Simulation summary

[r2SCAN] Al2CuRu (P4/mmm, tetragonal), (110) surface plane, 8.6 Å thick film: surface energy γ = 1.80 J/m^2
[PET-OMAD-S (machine-learned potential)] B2 rhodium aluminide (Pm-3m, cubic), (110) surface plane, 8.5 Å thick film: surface energy γ = 1.92 J/m^2
[LDA] titanium(III) nitride, (001) surface plane, 12.8 Å thick film (remark: doubtful: it includes the strain energy of another functional's geometry): surface energy γ = 1.73 J/m^2
[PBEsol] silver bismuth sulphide (R-3m, rhombohedral), (11-20) surface plane, 4.1 Å thick film: surface energy γ = 0.18 J/m^2
[r2SCAN] AlIn2Sc2N5 (C2/m, monoclinic), (100) surface plane, 18.3 Å thick film: surface energy γ = 2.78 J/m^2
[r2SCAN] InAl5Sb6 (P31m, trigonal), (10-10) surface plane, 19.6 Å thick film (remark: doubtful: it includes the strain energy of another functional's geometry): surface energy γ = 0.57 J/m^2
[PET-OMat-S (machine-learned potential)] NbTiO4 (I-4m2, tetragonal), (100) surface plane, 3.9 Å thick film: surface energy γ = 0.52 J/m^2
[PET-OMat-S (machine-learned potential)] NbTa2C3 (P-62m, hexagonal), (10-11) surface plane, 5.0 Å thick film: surface energy γ = 2.22 J/m^2
[PBE] MoW2Si6 (C222, orthorhombic), (001) surface plane, 19.8 Å thick film (remark: doubtful: it includes the strain energy of another functional's geometry): surface energy γ = 1.97 J/m^2
[PBE] ZnMgSe2 (P3m1, trigonal), (11-20) surface plane, 6.2 Å thick film: surface energy γ = 0.35 J/m^2
[PBEsol] Pt2GeSi (Pmn21), (100) surface, 3.6 Å film: surface energy γ = 1.12 J/m^2
[PET-OMAD-S (machine-learned potential)] beta-gold monoselenide (C2/m, monoclinic), (010) surface plane, 7.5 Å thick film: surface energy γ = 0.85 J/m^2